Task: estimate the r²SCAN ΔSCF on r²SCAN+rVV10 geometries result for a C atom (bonded to H and 2 C; C-C 1.37 to 1.44 Å) of intact adsorbed pyrrole on dried amorphous SiO2, with strained, exposed Si and 1.4 free OH per nm² (coverage 0.69 per nm²) (remark: its lab check passed, but had no case like this; one small patch, and a learned potential made the glass; the surface is metastable, as it has a lower form; less sure, as electrons probably drifted into a level that the hole pulls down).
Answer: core-level C 1s binding energy (from the vacuum level of the adsorbate-free surface, calibrated to one measured line) 291.58 eV

Q: What does RPBE ΔSCF on r²SCAN+rVV10 geometries give for a C atom (in C11H24HfN3, which has no bond to the surface; bonded to 3 H and N; 3.9 Å above the adsorbate-free surface's top heavy atom) of reacted HfCp(NMe2)3 (turned into C11H24HfN3 (with H from the slab, with no bond to the surface)) on ruthenium (0001) bearing a complete H adlayer in the fcc positions (adsorption density 0.99 nm⁻²) (remark: its lab check passed, but had no case like this; other products may be lower; the hole is probably overscreened in this small cell; a charge-transfer final state, so the main line may lie higher)?
A: The core-level C 1s binding energy (from the Fermi level, calibrated to one measured line) is 286.38 eV.

Q: What does PBEsol ΔSCF on r²SCAN+rVV10 geometries give for a C atom (in CH3; bonded to 3 H, and to Si of the surface) of reacted AlMe3 (split into C2H6AlCl (with Cl from the slab, with no bond to the surface) and CH3 (on Si)) on Si(100)-(2×1), with one Cl on each dimer atom (coverage 0.85 per nm²) (remark: its lab check passed, but had no case like this; other products may be lower)?
A: The core-level C 1s binding energy (from the vacuum level of the adsorbate-free surface, calibrated to one measured line) is 289.36 eV.

Task: estimate the PBEsol ΔSCF on r²SCAN+rVV10 geometries result for a C atom (in C6H14N; bonded to 3 H and C; one of 4 alike) of the adsorbed product of the step SiH3(NiPr2) → SiH3* + NiPr2* on bare Mo(110) slab (adsorption density 0.89 nm⁻²) (remark: its lab check passed, but had no case like this; the product may have lower forms).
Answer: core-level C 1s binding energy (from the Fermi level, calibrated to one measured line) 284.93 eV

Q: What does HSE06 ΔSCF on r²SCAN+rVV10 geometries give for a C atom (bonded to 3 H and Si; one of 3 alike) of intact adsorbed SiMe3Cl on clean (-111)-oriented monoclinic HfO2 surface (adsorption density 0.76 nm⁻²) (remark: its lab check passed, but had no case like this; at best metastable, as a reacted form is lower)?
A: The core-level C 1s binding energy (from the vacuum level of the adsorbate-free surface, calibrated to one measured line) is 290.27 eV.

Task: estimate the PBEsol ΔSCF on r²SCAN+rVV10 geometries result for a C atom (in C4F5; bonded to 2 C and F; C-C 1.35 to 1.43 Å, C-F 1.36 Å) of reacted hexafluorobutadiene (split into C4F5 (on N) and F (on Si)) on amorphous Si3N4 with 4.3 NH2 and 4.3 NH per nm² (coverage 0.86 per nm²) (remark: its lab check passed, but had no case like this; one small patch, and a learned potential made the glass; the surface is metastable, as it has a lower form; other products may be lower).
Answer: core-level C 1s binding energy (from the vacuum level of the adsorbate-free surface, calibrated to one measured line) 290.53 eV

Task: estimate the PBEsol ΔSCF on r²SCAN+rVV10 geometries result for a C atom (in C7H9Ru; bonded to 3 H and C) of the adsorbed product of the step O-H* + Ru(EtCp)2 → O-Ru(EtCp)* + EtCpH on hydroxylated (0001) surface of α-Al2O3 with a bridging OH density of 15.3 nm⁻² (adsorption density 0.73 nm⁻²) (remark: its lab check passed, but had no case like this; the product may have lower forms).
Answer: core-level C 1s binding energy (from the vacuum level of the adsorbate-free surface, calibrated to one measured line) 289.20 eV